According to r2SCAN+rVV10, Mo(CO)6 adsorbed on a full inhibitor layer of pivalic acid (bound by tBuCOOH + OH* → C5H9O2* + H2O; 2.8 per nm²), less one molecule per cell, on amorphous SiO2 with 4.1 OH per nm² (1.45 nm² cell) (remark: not checked against measurements; one patch of a glass that a learned potential made; the slab has a lower form) has a molecular adsorption energy (negative if bound) of -0.66 eV.
At the r2SCAN+rVV10 level, one Ar atom in HfSiO₄ in non-crystalline form (bottleneck geometry for a single cell: centre to nearest atom of the empty glass 1.48 Å, ring composition 2 Hf, 6 Si and 8 O, shortest guest–glass separation Ar···O 2.48 Å) (remark: not checked against measurements; a learned potential made the glass; bonds of the glass change) shows an E_a for permeation (highest transition state on the easiest route through the glass vs. the free gas) of 1.35 eV, an activation energy for diffusion, from the most stable site to the top of the easiest path through the glass of 1.67 eV and a zero-point vibrational energy correction to the permeation barrier height of 0.03 eV.
According to HSE06 on r2SCAN+rVV10 geometries, Sn-doped t-ZrO₂ (P42/nmc, 3.12% Sn on cation sites) (fully relaxed, single Zr₃₁SnO₆₄ SQS) (remark: not checked against measurements) has a computed band gap (counting any defect levels) of 5.8 eV.
According to HSE06 on r2SCAN+rVV10 geometries, Si substituting for Hf at the 180° domain wall on (010) in ferroelectric orthorhombic (Pca2_1) HfO₂ (tetragonal mode preserved across the wall, polar layers in registry, charge state 0, defect at (0, 0, 0) in the nonpolar parent cell, one defect per 53 Å² of wall) (remark: not checked against measurements) has an energy difference between the two domains (absolute value) of 0.000 eV.
According to HSE06 on r2SCAN geometries, an In atom (bonded to 5 O; to 4 O without the defect; 2.65 Å from the defect) at interstitial H (charge -1; as a hydroxyl; nearest metals Zn at 2.4 Å, In at 2.7 Å, In at 2.8 Å, Zn at 2.9 Å and In at 2.9 Å) in low-density a-InGaZnO₄ model with ρ = 4.75 g·cm⁻³ (remark: such values missed their lab check, which had only other elements; a learned potential made the glass; metals trap two of the electrons, and in HSE06 such forms are almost never as stable as charge +1; includes a lasting rearrangement of the glass) has a ¹¹⁵In quadrupolar coupling constant C_Q of 77 MHz.
At the LAK on r2SCAN geometries level, an In atom (bonded to 5 O at 2.09 to 2.36 Å) in In-Ga-Zn oxide (amorphous, 2:1:1 metal atomic ratio) (sample 3, generated by quenching, no defect introduced) (remark: such values missed their lab check, which had only other elements; a learned potential made the glass) shows a ¹¹⁵In quadrupolar coupling constant C_Q of -148 MHz.
According to CCSD(T)//ωB97X-D3(BJ), the gas-phase ion-pair dissociation e⁻ + SnF(NH₂)₃ → Sn(NH₂)₃⁺ + F⁻ + e⁻ (remark: not checked against measurements; a structure keeps a stray imaginary mode) has a thermochemical threshold at 0 K of 8.36 eV.
At the ωB97M-V/SMD//B3LYP-D4 level, the aqueous cleavage of the Hf-O bond of Hf(OH)3-OAl(OH)2(H2O) (a cluster model of doped or mixed HfO2) by acid hydrolysis with H3O⁺ (hydrolysis in 1 M etchant with 3 extra explicit solvent waters) (remark: this method missed its lab check; includes the metal's uptake of water; the metal may hold too few waters; forms with a further bridge, which can be much lower, were left out) shows a reactant-complex free energy at 25 °C, referenced to the free reactants of -92.8 kJ mol⁻¹, a G(TS) − ΣG(isolated reactants) for Hf–O bond cleavage at 25 °C of -48.7 kJ mol⁻¹ and a Gibbs free energy of the product complex relative to the separated reactants at 25 °C of -78.3 kJ mol⁻¹.
At the RPBE//r2SCAN+rVV10 level, the reaction AlI* + F* + SiI4(g) → AlI2* + SiFI3(g) at a top Al atom (originally bonded to 4 F and 2 O) on amorphous AlOF (a-AlOF) (surface: rebuilt, cell area: 1.39 nm²) (remark: not checked against measurements; a state may be metastable; one site of one small amorphous model) shows an energy of reaction for ligand uptake of 0.51 eV.
At the r2SCAN-D4//ωB97X-D3(BJ) level, the gas-phase dissociation SbEtCl2 → SbCl2 + C2H5 (remark: not checked against measurements) shows a bond dissociation energy at 0 K of 2.16 eV.
At the r²SCAN level, wurtzite-structure AlN with 33.3% of its cation sites occupied by Gd ((0001)-oriented film at +3% biaxial strain, single Al₃₂Gd₁₆N₄₈ special quasirandom structure, monodomain) (remark: not checked against measurements) shows a stiffness coefficient C11 of 218 GPa, a stiffness coefficient C12 of 102 GPa, a stiffness coefficient C13 of 106 GPa, a stiffness coefficient C33 of 210 GPa and a stiffness coefficient C44 of 84 GPa.
At the transition-state theory on rev-vdW-DF2//r2SCAN+rVV10 (no better than guessing on published processes) level, the initial uptake of MoF6 after the inhibitor acetic acid (100 Pa; a layer with a one-molecule gap in each cell wherever it stays) on bare W(110) versus amorphous Si₃N₄ with 4.3 NH₂ and 4.3 NH per nm² (precursor gas at 10 Pa) (remark: this method missed its lab check on sticking probabilities; first steps on ideal surfaces, not a film's selectivity; one patch of a glass that a learned potential made; the limits are for a further step that takes 1 s or no time; the slab has a lower form; this approach missed its lab check on selectivity; uptake on W(110) is rough) shows a lower estimate of log10 of the relative uptake rate, W(110) vs. Si₃N₄, at T = 250 °C of 2.2, a lower estimate of log10 of the relative uptake rate, W(110) vs. Si₃N₄, at T = 400 °C of 1.1, an upper bound on log10 of the uptake-rate ratio, W(110) to Si₃N₄, at 250 °C of 9.1 and an upper bound on log10 of the uptake-rate ratio, W(110) to Si₃N₄, at 400 °C of 4.9.